{"formula": "silicon (100)-(2×1) surface whose dimers each carry one NH2 and one H, with NH2 always on the same side of the row", "case": "etch step (*Si)2(*SiH)Si(NH2) + HF(g) + H2O(g) → (*Si)2SiF(NH2) + *SiH2 + H2O(g) (HF breaking the Si-Si dimer bond, with H2O as the proton's relay), 1.18 nm² slab model", "xc": "transition-state theory on HSE06-D3(BJ)//r²SCAN+rVV10 with a ωB97M-V cluster correction", "remark": "r2SCAN+rVV10 missed its lab check on barriers", "log10 of the rate constant in s⁻¹ for reaction from the adsorbed state at 25 °C": -22.6, "log10 of the rate constant in s⁻¹ for reaction from the adsorbed state at 250 °C": -7.6, "log10 of the rate constant in s⁻¹ for reaction from the adsorbed state at 600 °C": 0.3}
{"formula": "H-covered Mo(110) at a coverage of 4.8 H atoms/nm², starting from the clean surface", "case": "removal of one surface atom as Mo(g), A = 0.84 nm² per surface cell", "xc": "r²SCAN+rVV10", "remark": "not checked against measurements; an upper bound", "lowest-energy removal cost among the sites examined, any ligands taken off the surface [eV]": 7.49}
{"formula": "CoSi2", "sg": "Fm-3m", "case": "free-standing 1.13 nm thick (110) film, 6 atomic layers, with 5 F atoms/nm² adsorbed in an ordered layer on the top face, 300 K, current along [1-10]", "xc": "PBEsol on rescaled r²SCAN geometries", "remark": "not checked against measurements", "ballistic conductance normalised to width [G₀/nm]": 8.53, "Sharvin conductance per unit area [×10¹⁵ S/m²]": 0.586, "ballistic G/A as a fraction of the bulk value": 0.729, "fraction of bulk conductivity at the same constant scattering time": 0.498, "ballistic conductance normalised by that of the bare film for the same transport direction": 0.888}
{"formula": "Be atom dissolved interstitially in amorphous WN", "case": "inserted into the largest voids, then relaxed, average over sites", "xc": "r²SCAN", "remark": "this method missed its lab check; a learned potential made the glass; the glass settled further at some sites; single hops understate the barrier to diffusion", "lowest single-hop migration barrier [eV]": 0.91, "solution energy at the transition state of the lowest-barrier hop (bulk Be reference) [eV]": 0.12}